Simulation summary

Tb2Mn2O7 (space group Fd-3m) was studied in r²SCAN+U, where its heat of formation equals -2.91 eV atom⁻¹. trigonal Li₂CoCrO₄ (space group #156) was studied in r²SCAN+U, where its heat of formation equals -2.02 eV atom⁻¹. triclinic Rb₂PdAu₂(CN)₄ (space group #2) was studied in hybrid DFT (HSE06), where its heat of formation equals 0.06 eV atom⁻¹. Within r²SCAN+U+rVV10, Fe2OF4·4H2O (space group C2/m) is found to have a heat of formation of -1.56 eV atom⁻¹. tetragonal BaRhSF (space group #129) (without spin polarization) was studied in DFT-PBE, where its heat of formation equals -1.91 eV atom⁻¹. Within r²SCAN+rVV10, orthorhombic KNbS₃ (space group #63) is found to have a heat of formation of -1.26 eV atom⁻¹. orthorhombic Pd₃Sb (space group #63) was studied in DFT-PBEsol, where its heat of formation equals -0.42 eV atom⁻¹. Within r²SCAN+U, CoThBr6 (space group R3) is found to have a heat of formation of -1.47 eV atom⁻¹. Within DFT-PBEsol, LiLuF4 (space group I41/a) is found to have a heat of formation of -3.71 eV atom⁻¹. orthorhombic Nb₂MoAu (space group #40) was studied in DFT (r2SCAN), where its heat of formation equals -0.04 eV atom⁻¹. Within DFT (r2SCAN), Sm2V2O3S2 (space group I4/mmm) is found to have a heat of formation of -2.65 eV atom⁻¹. tetragonal Pd₂SeI₂ (space group #141) was studied in DFT (r2SCAN), where its heat of formation equals -0.30 eV atom⁻¹. Within r²SCAN+U, K2AuCrF6 (space group P-3m1) is found to have a heat of formation of -2.49 eV atom⁻¹. Ga2Al4O9 (space group P-3c1) was studied in DFT (r2SCAN), where its heat of formation equals -2.89 eV atom⁻¹. Within DFT (r2SCAN), rhombohedral SiP₂O₇ (silicon diphosphate) (space group #148) is found to have a heat of formation of -2.50 eV atom⁻¹. SrHg2InTe4 (space group P222) was studied in DFT (r2SCAN), where its heat of formation equals -0.68 eV atom⁻¹. tetragonal NbN (niobium(III) nitride) (space group #87) was studied in DFT (r2SCAN), where its heat of formation equals -0.98 eV atom⁻¹. In experiments on NbN (phase not stated), the formation enthalpy is -236.4 kJ/mol, or -1.225 eV/atom (298.15 K). ThMn2Al2 (space group I4/mmm) was studied in DFT (r2SCAN), where its heat of formation equals -0.25 eV atom⁻¹. monoclinic Cs₂Hg₅Cl₁₂ (space group #12) was studied in r²SCAN+rVV10, where its heat of formation equals -1.19 eV atom⁻¹. Within DFT-PBE, hexagonal Mg₃Ti₂B₁₀ (space group #191) is found to have a heat of formation of -0.48 eV atom⁻¹. tetragonal TlHgInTe₄ (space group #82) was studied in r²SCAN+rVV10, where its heat of formation equals -0.26 eV atom⁻¹. monoclinic Cu₂Al₂CrSe₅ (space group #5) was studied in r²SCAN+rVV10, where its heat of formation equals -0.65 eV atom⁻¹. Within r²SCAN+U, triclinic Cr₂W₅O₁₃ (space group #2) is found to have a heat of formation of -2.04 eV atom⁻¹. Within DFT (r2SCAN), Ni3Bi2S2 (space group Pmmn) is found to have a heat of formation of -0.30 eV atom⁻¹. hexagonal CsSnCl₃ (cesium trichlorostannate) (space group #186) was studied in DFT-PBE, where its heat of formation equals -1.46 eV atom⁻¹. tetragonal Cs₂HfBr₄F₂ (space group #139) was studied in r²SCAN+rVV10, where its heat of formation equals -2.50 eV atom⁻¹. Sc2PtB (space group R-3m) was studied in DFT (r2SCAN), where its heat of formation equals -0.46 eV atom⁻¹. Ni2CuAl5 (space group R3m) was studied in DFT (r2SCAN), where its heat of formation equals -0.46 eV atom⁻¹. KNi2VSe4 (space group Pma2) was studied in DFT (r2SCAN), where its heat of formation equals -0.79 eV atom⁻¹. Within r²SCAN+rVV10, monoclinic PbHf(PO₄)₂ (space group #12) is found to have a heat of formation of -2.71 eV atom⁻¹. Within r²SCAN+U, cubic K₂GdUO₆ (space group #225) is found to have a heat of formation of -2.85 eV atom⁻¹. Within DFT (r2SCAN), Ta3NbC4 (space group Pm-3m) is found to have a heat of formation of -0.68 eV atom⁻¹.